Computed values

[r2SCAN meta-GGA] Sn₂GaNa (space group No. 33): density = 5.11 g cm⁻³, energy relative to the most stable decomposition products = 49 meV/atom, cohesive energy (E_coh) = 2.77 eV/atom, electronic density of states at the Fermi level N(E_F) = 0.02 per eV per atom
[r2SCAN meta-GGA] Sn₃Zn₄O₁₀ (space group No. 113): density = 6.45 g cm⁻³, energy relative to the most stable decomposition products = 84 meV/atom, cohesive energy (E_coh) = 4.27 eV/atom
[r2SCAN meta-GGA] Ta₂SmLaO₈ (space group No. 4): density = 8.12 g cm⁻³, energy relative to the most stable decomposition products = 13 meV/atom
[r2SCAN meta-GGA] Zn₄Hg₃Se₇ (space group No. 173): density = 6.61 g cm⁻³, energy relative to the most stable decomposition products = 16 meV/atom, cohesive energy (E_coh) = 2.37 eV/atom
[r2SCAN meta-GGA] Al₂LiPS₂ (space group No. 58): density = 2.13 g cm⁻³, energy relative to the most stable decomposition products = 20 meV/atom, cohesive energy (E_coh) = 4.22 eV/atom
[r2SCAN meta-GGA] VSnMgO₃F₃ (space group No. 4): density = 4.85 g cm⁻³, energy relative to the most stable decomposition products = 25 meV/atom, cohesive energy (E_coh) = 5.18 eV/atom
[revTPSS] Mo₃Sc₄ (space group No. 148): density = 5.87 g cm⁻³, electronic density of states at the Fermi level N(E_F) = 1.24 per eV per atom
[r2SCAN meta-GGA] Ti2Nb5B (space group Cmcm): density = 7.38 g cm⁻³, energy relative to the most stable decomposition products = 59 meV/atom, cohesive energy (E_coh) = 6.13 eV/atom, electronic density of states at the Fermi level N(E_F) = 1.34 per eV per atom
[r²SCAN+rVV10] Ca₂Sb₂Te₂S₃ (space group No. 164): density = 4.61 g cm⁻³, energy relative to the most stable decomposition products = 36 meV/atom, cohesive energy (E_coh) = 3.87 eV/atom
[r2SCAN meta-GGA] Ca2SeS (space group R-3m): density = 3.23 g cm⁻³, energy relative to the most stable decomposition products = 8 meV/atom, cohesive energy (E_coh) = 4.80 eV/atom
[r2SCAN meta-GGA] ZrTiNb2O6N2 (space group P-1): density = 4.64 g cm⁻³, energy relative to the most stable decomposition products = 69 meV/atom, cohesive energy (E_coh) = 6.85 eV/atom
[r²SCAN+rVV10] SnGa₂CdAs₄ (space group No. 82): density = 5.56 g cm⁻³, energy relative to the most stable decomposition products = 18 meV/atom, cohesive energy (E_coh) = 3.18 eV/atom
[r²SCAN+U] inverse trirutile WCr₂O₆ (space group No. 136): density = 6.81 g cm⁻³, energy relative to the most stable decomposition products = -19 meV/atom [observed: density 6680 kg/m³]
[r2SCAN meta-GGA] AlZn₂CuPd₂ (space group No. 19): density = 8.78 g cm⁻³, energy relative to the most stable decomposition products = 46 meV/atom, cohesive energy (E_coh) = 3.60 eV/atom, electronic density of states at the Fermi level N(E_F) = 0.25 per eV per atom
[r²SCAN+U] VCrSr₂O₆ (space group No. 225): density = 5.49 g cm⁻³, energy relative to the most stable decomposition products = 50 meV/atom
[r2SCAN meta-GGA] RuFe₂Te₆ (space group No. 162): density = 8.22 g cm⁻³, energy relative to the most stable decomposition products = 72 meV/atom, cohesive energy (E_coh) = 3.37 eV/atom
[r2SCAN meta-GGA] ScAl7N8 (space group P3m1): density = 3.31 g cm⁻³, energy relative to the most stable decomposition products = 76 meV/atom, cohesive energy (E_coh) = 5.84 eV/atom
[r2SCAN meta-GGA] Ac2Sn2O7 (space group Fd-3m): density = 8.18 g cm⁻³, energy relative to the most stable decomposition products = -105 meV/atom, cohesive energy (E_coh) = 5.80 eV/atom
[r2SCAN meta-GGA] Ga₃Tb (space group No. 194): density = 7.98 g cm⁻³, energy relative to the most stable decomposition products = -4 meV/atom, electronic density of states at the Fermi level N(E_F) = 0.24 per eV per atom
[r2SCAN meta-GGA] Ta₂HfMg₃Nd₂La₂Ba₂O₁₈ (space group No. 14): density = 7.38 g cm⁻³, energy relative to the most stable decomposition products = 13 meV/atom
[r2SCAN meta-GGA] AlGaTm (space group No. 187): density = 7.53 g cm⁻³, energy relative to the most stable decomposition products = 15 meV/atom, electronic density of states at the Fermi level N(E_F) = 0.32 per eV per atom
[r2SCAN meta-GGA] CuSrP₃ (space group No. 19): density = 4.11 g cm⁻³, energy relative to the most stable decomposition products = 46 meV/atom, cohesive energy (E_coh) = 3.80 eV/atom
[r²SCAN+U] CoCs₃O₄ (space group No. 198): density = 4.80 g cm⁻³, energy relative to the most stable decomposition products = 58 meV/atom
[r2SCAN meta-GGA] Mo₂O₃N (space group No. 4): density = 6.36 g cm⁻³, energy relative to the most stable decomposition products = 63 meV/atom, cohesive energy (E_coh) = 5.72 eV/atom, electronic density of states at the Fermi level N(E_F) = 0.42 per eV per atom